DFT results

HgS in P6$_{3}$mc, hexagonal
functional: mBJ
electron band mass: 0.09 mₑ
experiment: HgS (β, F-43m): electron mass 0.028 m_e